DFT results

formula, symmetry, case, functional, remark, result
NbWMoSe6, P3m1, -, r2SCAN+SOC, doubtful: it includes the strain energy of another functional's geometry, formation enthalpy -0.76 eV atom⁻¹
Fe13Ge3, Pm-3m, -, HISS, -, net magnetization 2.24 Bohr magnetons per atom
BaNbSb2, R-3m, -, optB88-vdW, -, mean density of states in a window of roughly ±0.2 eV centred on EF 0.805 states/eV per atom; average electron speed at the Fermi level 2.732 10⁵ m/s
Cu2MnSiSe4, Pmn21, -, GGA-PBEsol, -, formation enthalpy -0.29 eV atom⁻¹
AgCo3CuAl3, P4mm, -, MACE-MPA-0 (machine-learned potential), -, formation enthalpy -0.07 eV atom⁻¹
ScAg5, C2/m, -, r²SCAN, -, shortest Ag–neighbor distance in the first coordination shell 2.894 Å; distance from Ag to its farthest first-shell neighbor 3.024 Å
Ca4Zn2N2BiSb, P4/mmm, -, MACE-MPA-0 (machine-learned potential), without LO-TO splitting, highest phonon wavenumber at q = 0 (without LO–TO splitting) 508 1/cm
Ta2V2NbCr7Mo4, I-42m, -, r²SCAN, -, formation enthalpy 0.17 eV atom⁻¹
orthorhombic-I ZrO2, Pbca, +4.5% shear strain between [010] and [001], rigid-ion Morse (force field), -, strain energy 11.34 meV/atom; shearing stress (τ) 7.081 GPa
SrCuSeF, P4/nmm, "+1.5% biaxial strain parallel to (001), zero out-of-plane strain", GGA-PBEsol, -, optical absorption threshold at 10 per micron 2.427 eV; power reflection coefficient at 589 nm 24.56 %; refractive index at a wavelength of 589 nm 2.928; extinction coefficient at 589 nm 0.309; refractive index at a wavelength of 193 nm 1.956; extinction coefficient at 193 nm 2.126
Al2Sn2O7, C2/c, using the Al2Ge2O7 cell parameters, HSE, -, calculated min. direct gap 3.900 eV
InSnCrF6, P3, -, DFT-LDA, -, maximum local spin moment 2.364 μ_B